Computed values

r²SCAN+rVV10//rev-vdW-DF2 run on cyclo[C(CHCH3)CHCHCHCH] adsorbed on Si-terminated CoSi2(111) precovered with 16.1 Si per nm², slab cell with a surface area of 1.49 nm² (remark: the same calculation in rev-vdW-DF2 missed its lab check on clean surfaces) finished: adsorbate binding energy (negative = attractive) = -2.34 eV
RPBE-D3//r²SCAN+rVV10 run on H2 adsorbed on α-quartz SiO2(0001) with 9.7 geminal silanols per nm², coverage 0.70 per nm², intact (remark: the same calculation in r2SCAN+rVV10 missed its lab check) finished: electronic adsorption energy ΔE_ads, exothermic negative = -0.08 eV
r²SCAN+rVV10 in VASP run on pyridine adsorbed on bare bixbyite In2O3(111), undissociated, 0.56 molecules/nm² finished: electronic adsorption energy ΔE_ads, exothermic negative = -1.41 eV
optB88-vdW//rev-vdW-DF2 run on H2O on Al/Rh-terminated RhAl(110) (remark: the same calculation in rev-vdW-DF2 missed its lab check) finished: adsorbate binding energy (negative = attractive) = -0.55 eV
CCSD(T)-corrected RPA+rSE//r²SCAN+rVV10 run on NH3 adsorbate on NH2/NH-terminated β-Si3N4(0001) (6.0 NH2 nm⁻², 6.0 NH nm⁻²), undissociated, 0.67 molecules/nm² (remark: not checked against measurements) finished: electronic adsorption energy ΔE_ads, exothermic negative = -0.22 eV
vdW-DF2 run on MoF6 adsorbed on Ru(0001) precovered with 1 ML H in fcc hollows, undissociated, 0.99 molecules/nm² (remark: not checked against measurements) finished: electronic adsorption energy ΔE_ads, exothermic negative = -0.62 eV
r²SCAN+rVV10 run on adsorbed HfCl4 on bare amorphous InGaZnO4, undissociated, 0.86 molecules/nm² (remark: not checked against measurements; one small patch, and a learned potential made the glass) finished: electronic adsorption energy ΔE_ads, exothermic negative = -3.81 eV
r²SCAN+rVV10//rev-vdW-DF2 run on Al(CH3CH(CH2)CH3)2(iPr-amd) adsorbed on Al/Co-terminated CoAl(110), iPr-amd: N,N'-diisopropylacetamidinate (remark: the same calculation in rev-vdW-DF2 missed its lab check; the slab's lower magnetic state isn't used) finished: adsorbate binding energy (negative = attractive) = -1.90 eV, reaction energy to form it from solid aluminum and gaseous CH4, NH3 and H2 = 10.12 eV
RPBE-D3//r²SCAN+rVV10 run on HNMe2 adsorbed on 4H-SiC(0001), with one OH on each top Si atom, undissociated, 1.02 molecules/nm² (remark: not checked against measurements; an idealized termination) finished: electronic adsorption energy ΔE_ads, exothermic negative = -0.57 eV
rev-vdW-DF2//r²SCAN+rVV10 run on InMe2Cl adsorbed on hydroxylated α-Al2O3(0001), with 15.3 bridging OH per nm², undissociated, 0.73 molecules/nm² (remark: not checked against measurements; counts from the monomer, though the vapour can be largely dimers) finished: electronic adsorption energy ΔE_ads, exothermic negative = -1.45 eV
r²SCAN+rVV10 run on HfCl4 on bare TiN(111) (Ti termination), undissociated, 1.08 molecules/nm² (remark: this method missed its lab check; the program warned about an electronic state; partly dissociated, with a bond stretched by over 18%; may include a change of the slab's magnetic state; the slab's magnetism is unchecked; the slab's magnetism is probably much exaggerated; at best metastable, as a reacted form is lower in r2SCAN+rVV10) finished: electronic adsorption energy ΔE_ads, exothermic negative = -3.92 eV
RPBE//rev-vdW-DF2 run on Ti(CH3CH(CH3)O)4 adsorbed on Al3Ti(110) terminated by a plane of Al atoms (remark: the same calculation in rev-vdW-DF2 missed its lab check) finished: adsorbate binding energy (negative = attractive) = -0.32 eV, reaction energy to form it from solid titanium and gaseous CH4, H2O and H2 = 6.44 eV
optB88-vdW//rev-vdW-DF2 run on PhEt adsorbed on Mo(110) precovered with 8.0 O per nm², 1.12 nm² cell, PhEt: ethylbenzene (remark: the same calculation in rev-vdW-DF2 missed its lab check on clean surfaces; the layer rearranges into a higher form than its reference, and a lower one may exist) finished: adsorbate binding energy (negative = attractive) = -1.95 eV, change in E_ads with respect to the pristine surface (positive = less strongly bound) = 0.53 eV
RPBE//rev-vdW-DF2 run on CH3CH(CH3)OH on (131)-oriented C54 TiSi2 with a mixed Si/Ti terminating layer (crystal axes chosen so that a < b < c) (remark: the same calculation in rev-vdW-DF2 missed its lab check) finished: adsorbate binding energy (negative = attractive) = -0.77 eV, reaction energy to form it from the gases CH4, H2O and H2 = 1.82 eV
rev-vdW-DF2 run on adsorption of N2O on Ta-terminated θ-TaN(0001) (bare), undissociated, 1.12 molecules/nm² (remark: the same calculation in r2SCAN+rVV10 missed its lab check; the surface is metastable, as it has a lower form; at best metastable, as a reacted form is lower in r2SCAN+rVV10) finished: electronic adsorption energy ΔE_ads, exothermic negative = -3.43 eV
r²SCAN+rVV10 run on atomic H adsorbed on fluorinated rutile GeO2(110), with 5.6 terminal F and 5.6 bridging F per nm², 0.93 adsorbates per nm² (remark: not checked against measurements; a self-trapped state could be lower; the gap nearly closes, so it's sensitive to the cell and method; depends on the slab's thickness) finished: electronic adsorption energy ΔE_ads, exothermic negative = -1.92 eV, binding energy relative to ½ H2 (negative = more stable than ½ H2) = 0.41 eV
rev-vdW-DF2 run on N2 on Hf/N-terminated HfN(100) (remark: this method missed its lab check; the program warned about an electronic state) finished: adsorbate binding energy (negative = attractive) = -0.69 eV, E_f (vs. NH3(g), H2(g)) = 1.00 eV
RPBE//rev-vdW-DF2 run on CH3Cl adsorbed on the Si-terminated Mo5Si3(110) surface (remark: the same calculation in rev-vdW-DF2 missed its lab check) finished: adsorbate binding energy (negative = attractive) = 0.29 eV, reaction energy to form it from the gases CH4, HCl and H2 = 1.23 eV
ωB97M-V//r²SCAN+rVV10 run on AlMe2Cl adsorbed on hydroxylated β-Ga2O3(010), with 5.8 terminal OH and 5.8 bridging OH per nm², undissociated, 0.73 molecules/nm² (remark: not checked against measurements; counts from the monomer, though the vapour can be largely dimers) finished: electronic adsorption energy ΔE_ads, exothermic negative = -2.02 eV
optB88-vdW//rev-vdW-DF2 run on cyclo[CH2CH2CH2CHCH] adsorbed on Al-terminated γ-TiAl(110) (remark: the same calculation in rev-vdW-DF2 missed its lab check) finished: adsorbate binding energy (negative = attractive) = -0.60 eV, E_f (vs. CH4(g), H2(g)) = 4.20 eV
ωB97M-V//r²SCAN+rVV10 run on ZrCl4 on Ge(100)-(2×1) with each dimer atom capped by a single H, undissociated, 0.78 molecules/nm² (remark: not checked against measurements) finished: electronic adsorption energy ΔE_ads, exothermic negative = -0.70 eV
vdW-DF2 run on pyridine adsorbed on bare RuO2(110), coverage 0.85 per nm², intact (remark: the same calculation in r2SCAN+rVV10 missed its lab check) finished: electronic adsorption energy ΔE_ads, exothermic negative = -1.76 eV
RPBE-D3//r²SCAN+rVV10 run on SiMe3F adsorbed on Si(100)-(2×1), with one H on each dimer atom, undissociated, 0.85 molecules/nm² (remark: not checked against measurements) finished: electronic adsorption energy ΔE_ads, exothermic negative = -0.31 eV
rev-vdW-DF2//r²SCAN+rVV10 run on CH4 adsorbed at the hydroxylated (111) facet of bixbyite-structured Y2O3 bearing 3.1 bridging OH groups per nm², undissociated, 0.52 molecules/nm² (remark: not checked against measurements) finished: electronic adsorption energy ΔE_ads, exothermic negative = -0.24 eV
rev-vdW-DF2 run on CH3F on Co/Si-terminated CoSi(100) (remark: this method missed its lab check) finished: adsorbate binding energy (negative = attractive) = -0.36 eV, reaction energy to form it from the gases CH4, HF and H2 = 0.76 eV
r²SCAN+rVV10//rev-vdW-DF2 run on H2O on Al/Ir-terminated IrAl(110) (remark: the same calculation in rev-vdW-DF2 missed its lab check) finished: adsorbate binding energy (negative = attractive) = -0.69 eV
RPBE-D3//r²SCAN+rVV10 run on iPrOH adsorbed on bare InP(110), undissociated, 0.68 molecules/nm² (remark: the same calculation in r2SCAN+rVV10 missed its lab check) finished: electronic adsorption energy ΔE_ads, exothermic negative = -0.87 eV
rev-vdW-DF2 run on Al(C2H5)3 adsorbed on the Al-terminated Al3Ta(110) surface (remark: this method missed its lab check; some starts fell apart, so it may be short-lived) finished: adsorbate binding energy (negative = attractive) = -1.42 eV, energy of formation from Al(s), CH4(g) and H2(g) = 2.99 eV
ωB97M-V//r²SCAN+rVV10 run on SF6 on hydroxylated wz-ZnO(10-10) (3.0 terminal OH, 3.0 bridging OH, 3.0 H2O per nm²), undissociated, 0.75 molecules/nm² (remark: not checked against measurements) finished: electronic adsorption energy ΔE_ads, exothermic negative = -0.31 eV
RPBE-D3//r²SCAN+rVV10 run on Hf(MeCp)2Me(OMe) adsorbed on hydroxylated anatase TiO2(001), with 4.7 terminal OH per nm², undissociated, 0.39 molecules/nm² (remark: not checked against measurements; the real surface's reconstruction is left out) finished: electronic adsorption energy ΔE_ads, exothermic negative = -1.28 eV
ωB97M-V//r²SCAN+rVV10 run on tBuOH adsorbed on bare monoclinic HfO2(-111), coverage 0.76 per nm², intact (remark: at best metastable, as a reacted form is lower in r2SCAN+rVV10) finished: electronic adsorption energy ΔE_ads, exothermic negative = -1.74 eV
optB88-vdW//rev-vdW-DF2 run on RhCp(CO)2 adsorbed on Rh(111) precovered with 3.8 NH per nm², slab cell with a surface area of 1.57 nm² (remark: the same calculation in rev-vdW-DF2 missed its lab check on clean surfaces) finished: adsorbate binding energy (negative = attractive) = -2.91 eV